Calculated properties

crystal; symmetry; theory; enthalpy of formation [eV/atom]; experimental value
tetragonal AgZn2BS4; I-4; r2SCANh; -0.64; -
monoclinic Na2NiFe2O5; C2/m; r2SCAN+U; -1.64; -
tetragonal Ti2Ga3; P4/m; PBE; -0.46; -
Ba7CaYFe; R-3m; r2SCAN; 0.03; -
orthorhombic Hf3InN; Cmcm; r2SCAN; -0.98; -
α-PdCl2; Pnnm; r2SCAN; -0.64; formation enthalpy -189.9 kJ/mol (298 K)
tetragonal LiF·2H2O; I-42d; r2SCAN+rVV10; -1.56; -
rhombohedral CaLa3CuBi4; R3m; PBE; -0.85; -